Computed values

When a Ga atom (neighbours O at 1.85, 1.86, 1.86 and 1.89 Å; nearest metal In at 2.98 Å; 3.29 Å from the defect) at an O vacancy (charge +2; the missing O was bonded to 3 In and 1 Zn; nearest metals In at 1.8 Å, Zn at 2.2 Å, In at 2.4 Å, In at 2.6 Å and Zn at 3.3 Å) in a-InGaZnO4 model prepared by cooling at 270 K/ps is calculated with r²SCAN (remark: such values missed their lab check; a learned potential made the glass; includes a lasting rearrangement of the glass), the nuclear quadrupole coupling constant C_Q of ⁷¹Ga is 23.4 MHz and the ηQ is 0.68.